Calculations on an Y-for-Mg substitution in cubic magnesium dioxide (substitution level 1/16) with mBJ yield a total spin moment m_s of the cell of 1 μB and a largest on-site spin moment of 0.119 μB. Calculations on a freestanding sheet of CrMn3Te8 (R-3m) (2-layer stack) with rVV10 yield a ⟨d_NN⟩ of 2.706 Å, a geometric thickness (center to center of the outermost atoms) of 9.720 Å and a mean interlayer spacing ⟨d⟩ of 6.525 Å. With MACE-MPA-0 (machine-learned potential), we obtain for an Au-for-Pt substitution in Ba4PtPd2 (I-42d) (substitution level 1/4) a substitution energy E_sub of 0.1 eV. Calculations on an In-for-Au substitution (site 3 of 5) in Au12Cu3Zn (P4/mmm) (with 4.17% indium) with optB86b-vdW (remark: doubtful) yield a N(E) within ~0.4 eV of E_F of 0.296 states/eV per atom. Calculations on ScHfP2 (I4_1/amd) with HSE06 hybrid DFT yield a N(E) within ~0.2 eV of E_F of 0.284 states/eV per atom. With DFT-LDA, we obtain for MgZn2NiO4 (Cmmm) (remark: doubtful: it includes the strain energy of another functional's geometry) a heat of formation of -1.6 eV per atom. With MACE-MPA-0 (machine-learned potential), we obtain for K2CuBrCl6 (I4/mmm) a V/N of 31 Å³/atom. Calculations on a N-for-O substitution (site 6 of 8) in stannic oxide (P1) (with 12.5% nitrogen) with WC yield a total spin moment m_s of the cell of 1 μB. With PET-OMat-S (machine-learned potential), we obtain for a (110)-oriented surface of Mo2IrCo (P4/mmm) (thickness t = 7.6 Å) a specific surface energy of 2.8 J/m2. Calculations on a Ta-for-Ga substitution in chalcopyrite copper gallium disulfide (I-42d) (substitution level 1/8) with HSE06 hybrid DFT yield a calculated widest DOS gap near the Fermi level E_F of 0.794 eV, a calculated energy separation between the highest filled and lowest empty states of 0.750 eV, a total spin moment m_s of the cell of 2 μB and a largest on-site spin moment of 1.247 μB. Measurements on undoped CuGaS2 (I-42d) find a band gap of 2.49 eV. Calculations on Cl substituting for I (site 2 of 3) in La6Ge3I5 (P-1) (1 in 10) with rev-vdW-DF2 (remark: doubtful: it includes the strain energy of another functional's geometry) yield a substitution energy E_sub of -0.7 eV. Calculations on a neutral Sn vacancy in CaCuSn (P31m) (supercell size: 27 atoms, reference: pure elements) with r²SCAN+SOC (remark: doubtful: it includes the strain energy of another functional's geometry) yield a formation enthalpy of 1.8 eV.